Computed values

compound	symmetry	case	functional	remark	result
tetragonal AsRbSe2Sr3	P4/mmm, #123	tellurium substitutional on arsenic, 1 in 4	PBE+D3(BJ)	-	near-Fermi-level density of states (DOS, window half-width ≈ 0.4 eV) 0.233 states/eV per atom
hexagonal AlHN2V	P-6m2, #187	neutral vanadium on the aluminum site, under +2% of biaxial strain in the (0001) plane (on the ordered crystal's own axes), 35-atom cell	PBEsol	-	near-Fermi-level density of states (DOS, window half-width ≈ 0.4 eV) 0.320 states/eV per atom; spin polarization near E_F 6.60 %; net μ_spin per cell 5.125 Bohr magnetons; largest atomic spin magnetic moment 0.840 Bohr magnetons
orthorhombic ordered Sr1.5Ca1.5Hg2	Amm2, #38	-	rSCAN	-	near-Fermi-level density of states (DOS, window half-width ≈ 0.4 eV) 0.792 states/eV per atom
trigonal HfNbS4	P-3m1, #164	neutral missing sulfur atom (next to 3 Nb), 24-atom cell	r²SCAN	-	near-Fermi-level density of states (DOS, window half-width ≈ 0.4 eV) 0.283 states/eV per atom
orthorhombic AlCu6Sn	Pmm2, #25	neutral missing copper atom (site 2 of 4), 32-atom cell	PBE	-	near-Fermi-level density of states (DOS, window half-width ≈ 0.4 eV) 0.297 states/eV per atom
SSe3Te2Ti3	-	freestanding sheet	PBE	-	near-Fermi-level density of states (DOS, window half-width ≈ 0.4 eV) 0.405 states/eV per atom
trigonal HfSe3TeZr	P3m1, #156	-	vdW-DF-C09	-	near-Fermi-level density of states (DOS, window half-width ≈ 0.4 eV) 0.187 states/eV per atom
CrMoCN	P3m1	Ti substituting for Mo, 1 in 9	PBE	doubtful	near-Fermi-level density of states (DOS, window half-width ≈ 0.4 eV) 0.453 states/eV per atom